Simulation summary

When Li₃OF (Cmcm, #63) is calculated with r2SCAN, the density is 2.26 g/cm³, the energy above competing phases is 107 meV/atom and the cohesive energy is 4.04 eV/atom. We ran r2SCAN on ThIr (Pnma) and found that its density is 14.97 g/cm³, its energy above competing phases is 27 meV/atom, its cohesive energy is 7.60 eV/atom and its states at Fermi level is 0.58 per eV per atom. When CsRaBiThO6 (F-43m) is calculated with r2SCAN, the density is 8.57 g/cm³, the energy above competing phases is 8 meV/atom and the cohesive energy is 5.21 eV/atom. When CaIrSi₃ (I4mm, #107) is calculated with r2SCAN, the density is 6.08 g/cm³, the energy above competing phases is -13 meV/atom, the cohesive energy is 5.31 eV/atom and the states at Fermi level is 0.37 per eV per atom. When Li4Mo3O8 (R3m) is calculated with r2SCAN+U, the density is 5.15 g/cm³ and the energy above competing phases is 60 meV/atom. When HfCo6Ge6 (P6/mmm) is calculated with r2SCAN, the density is 9.64 g/cm³, the energy above competing phases is 72 meV/atom, the cohesive energy is 4.62 eV/atom and the states at Fermi level is 0.50 per eV per atom. We ran r2SCAN+rVV10 on Cs₂Be₂O(P₂O₇) (C2/m, #12) and found that its density is 3.99 g/cm³, its energy above competing phases is 120 meV/atom and its cohesive energy is 5.43 eV/atom. When Cm3NiPd2 (Cmcm) is calculated with r2SCAN, the density is 12.60 g/cm³, the energy above competing phases is 6 meV/atom, the cohesive energy is 4.67 eV/atom and the states at Fermi level is 0.59 per eV per atom. We ran r2SCAN+rVV10 on K₃HTeO₅ (P1, #1) and found that its density is 3.34 g/cm³, its energy above competing phases is 7 meV/atom and its cohesive energy is 3.75 eV/atom. We ran r2SCAN+rVV10 on Si9O16(OH)4 (I-4) and found that its density is 2.13 g/cm³, its energy above competing phases is 35 meV/atom and its cohesive energy is 5.98 eV/atom. When KBPO₄F (Cc, #9) is calculated with r2SCAN, the density is 2.64 g/cm³, the energy above competing phases is -38 meV/atom and the cohesive energy is 5.50 eV/atom. We ran r2SCAN on LaPt2Au3 (P6/mmm) (no spin) and found that its density is 15.51 g/cm³, its cohesive energy is 4.89 eV/atom and its states at Fermi level is 0.217 per eV per atom. When RbSnAs (P6₃mc, #186) is calculated with optB86b-vdW, the density is 4.61 g/cm³ and the energy above competing phases is -54 meV/atom. We ran r2SCAN on CuN₂I (Pmma, #51) and found that its density is 3.86 g/cm³ and its cohesive energy is 3.75 eV/atom. We ran r2SCAN on CsCu2VSe4 (Ama2) and found that its density is 4.83 g/cm³, its energy above competing phases is -24 meV/atom and its cohesive energy is 3.77 eV/atom. When Y₂Co₁₂Ni₅ (Cm, #8) is calculated with PBEsol, the density is 8.51 g/cm³ and the states at Fermi level is 0.98 per eV per atom.